At the PBEsol ΔSCF on r2SCAN+rVV10 geometries level, an O atom (in C5H7CuO2; bonded to C and Cu; one of 2 alike) of the adsorbed product of the step Si-H* + Cu(acac)2 → Si-Cu(acac)* + Hacac on dimerized Si(100) (2×1) with a monolayer of H, one on each dimer atom (surface concentration Γ = 0.85 nm⁻²) (remark: not checked against measurements; the product may have lower forms) shows an O 1s XPS peak shift in binding energy, referenced to O with 2 bonded H neighbours in H2O vapour of -4.03 eV. At the TASK on r2SCAN geometries level, ZnSe (F-43m) with P on 6.25% of the Se sites (1.4×10²¹ cm⁻³) (periodic array of neutral dopants, at the undoped r2SCAN lattice, no spin-orbit coupling) (remark: not checked against measurements) shows an E_V − E_F (undoped host with the same number of holes in jellium) of 0.226 eV. According to DFT (r2SCAN), a Ga atom (bonded to 4 O; 1.75 Å from the defect) at an O vacancy (charge +2; the missing O was bonded to 1 In and 2 Ga; nearest metals Ga at 1.7 Å, Ga at 1.8 Å, In at 2.1 Å, Ga at 2.9 Å and Ga at 3.2 Å) in amorphous In-Ga-O with In:Ga = 1:1 (remark: such values missed their lab check; a learned potential made the glass; includes a lasting rearrangement of the glass) has a gallium-71 quadrupolar coupling C_Q of 17.1 MHz and an asymmetry η_Q of the quadrupole coupling tensor of 0.38. At the r2SCAN+rVV10 level, the CO adsorption complex on clean Ru(10-10) (molecular adsorption, coverage 1.09 nm⁻²) (remark: this method missed its lab check) shows an E_slab+ads − E_slab − E_ads,free of -2.34 eV.